Calculated properties

| compound | symmetry | case | theory | remark | result |
|---|---|---|---|---|---|
| Pd2SbTe3 | P-3 | - | GGA-PBEsol | - | N(E) within ~0.4 eV of EF 0.456 states/eV per atom |
| rhombohedral C7Si6Sn | R3 | nitrogen atom occupying a carbon lattice site (NC) (next to 3 Si), 4.76% N | HSE | - | theoretical maximum gap around the Fermi energy 2.273 eV; theoretical highest occupied to lowest unoccupied eigenvalue gap 0.000 eV |
| hexagonal Ag2S6TeV3 | P-62m | - | SG4 | - | N(E) within ~0.4 eV of EF 0.448 states/eV per atom |
| hexagonal AlC3Mo2Nb2 | P63/mmc | - | HSE | - | ΔEf -0.47 eV atom⁻¹ |
| orthorhombic MgO8Sn2Zn3 | Imm2 | gallium atom occupying a zinc lattice site (GaZn) (6-fold site), 1 in 6 | r²SCAN | - | lattice parameter a 6.065 angstrom; cell length b 6.255 angstrom; unit-cell parameter c 8.672 angstrom; ⟨dNN⟩ (dopant site, 6-fold coordination) 2.026 angstrom; volume change per atom 1.080 % |
| AgLiMnAsTe4 | I-4 | - | PET-OMat-S (machine-learned potential) | - | elastic-constant Debye temperature TD 120.6 K |
| orthorhombic Ag2AsS4Tl(010) | I222 | 6.8 Å film | r²SCAN | - | EA 3.80 eV |
| orthorhombic NiSiZr | Imm2 | neutral zirconium self-interstitial (Zr_i), 24-atom cell, from the pure elements | vdW-DF-C09 | doubtful: it includes the strain energy of another functional's geometry | defect formation enthalpy ΔHf 3.75 eV |
| monoclinic AgPd8Zn2 | C2/m | neutral silver antisite on the palladium site (AgPd) (site 1 of 4), 33-atom cell | r²SCAN | - | N(E) within ~0.4 eV of EF 0.656 states/eV per atom |
| rhombohedral GeSb2Te4 | R3m | - | rVV10 | - | theoretical maximum gap around the Fermi energy 0.296 eV; theoretical highest occupied to lowest unoccupied eigenvalue gap 0.296 eV |
| tetragonal Al5CoTaTi3 | P4mm | - | r²SCAN | - | lattice parameter a 2.810 angstrom; unit-cell parameter c 19.22 angstrom |
| rhombohedral B2PSb(11-20) | R3m | 6.9 Å film | rev-vdW-DF2 | - | E_vac − E_VBM 5.31 eV |
| monoclinic ReS3SeW | Cm | sheet, 2 layers | rVV10 | - | N(E) within ~0.2 eV of EF 0.500 states/eV per atom |
| cubic Ni3Ta | Pm-3n | niobium atom occupying a tantalum lattice site (NbTa), 1 in 8 | r2SCAN+SOC | - | N(E) within ~0.4 eV of EF 0.837 states/eV per atom |
| SrCa2Cu2 | P4/mbm | Y substituting for Sr, 1 in 6 | HSE | - | N(E) within ~0.4 eV of EF 0.582 states/eV per atom |
| ZrNi8Zn3 | P3m1 | - | HSE12s | - | N(E) within ~0.4 eV of EF 0.549 states/eV per atom |